DFT results

1. corundum (Al$_{2}$O$_{3}$), carbon–zirconium defect pair ($\mathrm{C_{Al}}$–$\mathrm{Zr_{Al}}$), lowest-energy structure taken separately for each charge: HSE06 hybrid DFT (remark: not checked against measurements) algebraically smallest eigenvalue of P$_{ij}$, the elastic dipole tensor, in the +2 charge state with E$_{F}$ at the valence-band edge (positive if the crystal expands) 14.2 eV, intermediate principal component of the defect elastic dipole in charge state +2, Fermi energy at the valence-band maximum, positive for a defect that expands the host 14.2 eV, P$_{max}$(q = +2, E$_{F}$ = E$_{VBM}$), largest eigenvalue of the elastic dipole tensor (positive = expansion) 36.1 eV
2. C [Fd$\bar{3}$m], aluminum–tin defect pair ($\mathrm{Al_{C}}$–$\mathrm{Sn_{C}}$), lowest-energy structure taken separately for each charge: HSE06 hybrid DFT (remark: the pair may not be bound) algebraically smallest eigenvalue of P$_{ij}$, the elastic dipole tensor, in the -1 charge state with E$_{F}$ at the valence-band edge (positive if the crystal expands) 53.4 eV, intermediate principal component of the defect elastic dipole in charge state -1, Fermi energy at the valence-band maximum, positive for a defect that expands the host 75.3 eV, P$_{max}$(q = -1, E$_{F}$ = E$_{VBM}$), largest eigenvalue of the elastic dipole tensor (positive = expansion) 87.8 eV
3. 4H-SiC, nitrogen–titanium defect pair ($\mathrm{N_{C}}$–$\mathrm{Ti_{Si}}$), lowest-energy structure taken separately for each charge: HSE06 hybrid DFT (remark: not checked against measurements) algebraically smallest eigenvalue of P$_{ij}$, the elastic dipole tensor, in the +1 charge state with E$_{F}$ at the valence-band edge (positive if the crystal expands) -4.5 eV, intermediate principal component of the defect elastic dipole in charge state +1, Fermi energy at the valence-band maximum, positive for a defect that expands the host 4.1 eV, P$_{max}$(q = +1, E$_{F}$ = E$_{VBM}$), largest eigenvalue of the elastic dipole tensor (positive = expansion) 9.9 eV
4. GaN, fluorine–tin defect pair ($\mathrm{F_{N}}$–$\mathrm{Sn_{Ga}}$), lowest-energy structure taken separately for each charge: r2SCAN meta-GGA (remark: not checked against measurements) algebraically smallest eigenvalue of P$_{ij}$, the elastic dipole tensor, in the +1 charge state with E$_{F}$ at the valence-band edge (positive if the crystal expands) 11.4 eV, intermediate principal component of the defect elastic dipole in charge state +1, Fermi energy at the valence-band maximum, positive for a defect that expands the host 13.8 eV, P$_{max}$(q = +1, E$_{F}$ = E$_{VBM}$), largest eigenvalue of the elastic dipole tensor (positive = expansion) 17.0 eV
5. Si, aluminum–vacancy defect pair ($\mathrm{Al_{Si}}$–$\mathrm{V_{Si}}$), lowest-energy structure taken separately for each charge: HSE06 hybrid DFT lowest eigenvalue of the elastic dipole tensor in charge state 0 (positive for lattice expansion) -18.5 eV, P$_{2}$ (q = 0), elastic dipole tensor eigenvalue with P$_{1}$ ≤ P$_{2}$ ≤ P$_{3}$ (positive for expansion) -9.2 eV, P$_{1}$ in the 0 charge state (elastic dipole principal values ordered P$_{1}$ ≥ P$_{2}$ ≥ P$_{3}$, positive for dilatation of the crystal) -3.3 eV
6. bixbyite In$_{2}$O$_{3}$, zirconium–vacancy defect pair ($\mathrm{Zr_{In}}$–$\mathrm{V_{In}}$), lowest-energy structure taken separately for each charge: DD-r2SCAN (remark: not checked against measurements) algebraically smallest eigenvalue of P$_{ij}$, the elastic dipole tensor, in the -2 charge state with E$_{F}$ at the valence-band edge (positive if the crystal expands) 4.2 eV, intermediate principal component of the defect elastic dipole in charge state -2, Fermi energy at the valence-band maximum, positive for a defect that expands the host 5.0 eV, P$_{max}$(q = -2, E$_{F}$ = E$_{VBM}$), largest eigenvalue of the elastic dipole tensor (positive = expansion) 10.8 eV
7. m-ZrO$_{2}$, fluorine–titanium defect pair ($\mathrm{F_{O}}$–$\mathrm{Ti_{Zr}}$), lowest-energy structure taken separately for each charge: DD-r2SCAN (remark: the supercell may bias an open shell's anisotropy; not checked against measurements) algebraically smallest eigenvalue of P$_{ij}$, the elastic dipole tensor, in the -1 charge state with E$_{F}$ at the valence-band edge (positive if the crystal expands) -1.6 eV, intermediate principal component of the defect elastic dipole in charge state -1, Fermi energy at the valence-band maximum, positive for a defect that expands the host -0.4 eV, P$_{max}$(q = -1, E$_{F}$ = E$_{VBM}$), largest eigenvalue of the elastic dipole tensor (positive = expansion) 5.0 eV
8. m-HfO$_{2}$, strontium–hydrogen defect pair ($\mathrm{Sr_{Hf}}$–$\mathrm{H_{i}}$), lowest-energy structure taken separately for each charge: HSE06 hybrid DFT (remark: the pair may not be bound; not checked against measurements) algebraically smallest eigenvalue of P$_{ij}$, the elastic dipole tensor, in the -3 charge state with E$_{F}$ at the valence-band edge (positive if the crystal expands) 15.9 eV, intermediate principal component of the defect elastic dipole in charge state -3, Fermi energy at the valence-band maximum, positive for a defect that expands the host 18.8 eV, P$_{max}$(q = -3, E$_{F}$ = E$_{VBM}$), largest eigenvalue of the elastic dipole tensor (positive = expansion) 30.4 eV
9. HfSiO4 [I41/amd], P on Si's site next to Y on Hf's site, in its lowest form at each charge: r2SCAN meta-GGA (remark: not checked against measurements) algebraically smallest eigenvalue of P$_{ij}$, the elastic dipole tensor, in the -2 charge state with E$_{F}$ at the valence-band edge (positive if the crystal expands) 17.7 eV, intermediate principal component of the defect elastic dipole in charge state -2, Fermi energy at the valence-band maximum, positive for a defect that expands the host 19.8 eV, P$_{max}$(q = -2, E$_{F}$ = E$_{VBM}$), largest eigenvalue of the elastic dipole tensor (positive = expansion) 28.4 eV
10. MgO, aluminum–boron defect pair ($\mathrm{Al_{Mg}}$–$\mathrm{B_{Mg}}$), lowest-energy structure taken separately for each charge: r2SCAN meta-GGA (remark: the supercell may bias an open shell's anisotropy; not checked against measurements) algebraically smallest eigenvalue of P$_{ij}$, the elastic dipole tensor, in the +1 charge state with E$_{F}$ at the valence-band edge (positive if the crystal expands) -7.4 eV, intermediate principal component of the defect elastic dipole in charge state +1, Fermi energy at the valence-band maximum, positive for a defect that expands the host -4.0 eV, P$_{max}$(q = +1, E$_{F}$ = E$_{VBM}$), largest eigenvalue of the elastic dipole tensor (positive = expansion) 5.0 eV
11. AlN, lithium–zinc defect pair ($\mathrm{Li_{Al}}$–$\mathrm{Zn_{Al}}$), lowest-energy structure taken separately for each charge: HSE06 hybrid DFT (remark: the pair may not be bound; not checked against measurements) algebraically smallest eigenvalue of P$_{ij}$, the elastic dipole tensor, in the -2 charge state with E$_{F}$ at the valence-band edge (positive if the crystal expands) -4.1 eV, intermediate principal component of the defect elastic dipole in charge state -2, Fermi energy at the valence-band maximum, positive for a defect that expands the host 19.7 eV, P$_{max}$(q = -2, E$_{F}$ = E$_{VBM}$), largest eigenvalue of the elastic dipole tensor (positive = expansion) 19.9 eV
12. HfZrO$_{4}$ [Pc], lanthanum–tantalum defect pair ($\mathrm{La_{Zr}}$–$\mathrm{Ta_{Hf}}$), ordered alloy, ground-state structure in each charge state: r2SCAN meta-GGA (remark: the supercell may bias an open shell's anisotropy; not checked against measurements) algebraically smallest eigenvalue of P$_{ij}$, the elastic dipole tensor, in the -1 charge state with E$_{F}$ at the valence-band edge (positive if the crystal expands) 10.8 eV, intermediate principal component of the defect elastic dipole in charge state -1, Fermi energy at the valence-band maximum, positive for a defect that expands the host 17.2 eV, P$_{max}$(q = -1, E$_{F}$ = E$_{VBM}$), largest eigenvalue of the elastic dipole tensor (positive = expansion) 21.9 eV
13. zinc-blende GaAs [F-43m], Se on As's site next to interstitial H, in its lowest form at each charge: HSE06 hybrid DFT lowest eigenvalue of the elastic dipole tensor in charge state 0 (positive for lattice expansion) 2.6 eV, P$_{2}$ (q = 0), elastic dipole tensor eigenvalue with P$_{1}$ ≤ P$_{2}$ ≤ P$_{3}$ (positive for expansion) 2.6 eV, P$_{1}$ in the 0 charge state (elastic dipole principal values ordered P$_{1}$ ≥ P$_{2}$ ≥ P$_{3}$, positive for dilatation of the crystal) 4.7 eV
14. GaP, magnesium–tellurium defect pair ($\mathrm{Mg_{Ga}}$–$\mathrm{Te_{P}}$), lowest-energy structure taken separately for each charge: r2SCAN meta-GGA (remark: not checked against measurements) lowest eigenvalue of the elastic dipole tensor in charge state 0 (positive for lattice expansion) 10.1 eV, P$_{2}$ (q = 0), elastic dipole tensor eigenvalue with P$_{1}$ ≤ P$_{2}$ ≤ P$_{3}$ (positive for expansion) 12.8 eV, P$_{1}$ in the 0 charge state (elastic dipole principal values ordered P$_{1}$ ≥ P$_{2}$ ≥ P$_{3}$, positive for dilatation of the crystal) 12.8 eV
15. CuAu-I ordered InGaAs$_{2}$ [P$\bar{4}$m2], nickel incorporated on the gallium sublattice, ordered alloy, ground-state structure in each charge state: HSE06 hybrid DFT (remark: not checked against measurements) algebraically smallest eigenvalue of P$_{ij}$, the elastic dipole tensor, in the -1 charge state with E$_{F}$ at the valence-band edge (positive if the crystal expands) -4.1 eV, intermediate principal component of the defect elastic dipole in charge state -1, Fermi energy at the valence-band maximum, positive for a defect that expands the host -1.8 eV, P$_{max}$(q = -1, E$_{F}$ = E$_{VBM}$), largest eigenvalue of the elastic dipole tensor (positive = expansion) 0.0 eV
16. beta-Si$_{3}$N$_{4}$ [P6$_{3}$/m], hafnium–magnesium defect pair ($\mathrm{Hf_{Si}}$–$\mathrm{Mg_{Si}}$), lowest-energy structure taken separately for each charge: r2SCAN meta-GGA (remark: not checked against measurements) lowest eigenvalue of the elastic dipole tensor in charge state 0 (positive for lattice expansion) 17.0 eV, P$_{2}$ (q = 0), elastic dipole tensor eigenvalue with P$_{1}$ ≤ P$_{2}$ ≤ P$_{3}$ (positive for expansion) 25.3 eV, P$_{1}$ in the 0 charge state (elastic dipole principal values ordered P$_{1}$ ≥ P$_{2}$ ≥ P$_{3}$, positive for dilatation of the crystal) 43.9 eV
17. Ge, nickel at a substitutional site, lowest-energy structure taken separately for each charge: DD-r2SCAN (remark: the spin is unsure) lowest eigenvalue of the elastic dipole tensor in charge state 0 (positive for lattice expansion) -7.1 eV, P$_{2}$ (q = 0), elastic dipole tensor eigenvalue with P$_{1}$ ≤ P$_{2}$ ≤ P$_{3}$ (positive for expansion) -1.5 eV, P$_{1}$ in the 0 charge state (elastic dipole principal values ordered P$_{1}$ ≥ P$_{2}$ ≥ P$_{3}$, positive for dilatation of the crystal) -1.5 eV
18. α-BeO, fluorine–fluorine defect pair ($\mathrm{F_{O}}$–$\mathrm{F_{O}}$), lowest-energy structure taken separately for each charge: r2SCAN meta-GGA (remark: not checked against measurements) algebraically smallest eigenvalue of P$_{ij}$, the elastic dipole tensor, in the -2 charge state with E$_{F}$ at the valence-band edge (positive if the crystal expands) 15.8 eV, intermediate principal component of the defect elastic dipole in charge state -2, Fermi energy at the valence-band maximum, positive for a defect that expands the host 17.3 eV, P$_{max}$(q = -2, E$_{F}$ = E$_{VBM}$), largest eigenvalue of the elastic dipole tensor (positive = expansion) 42.2 eV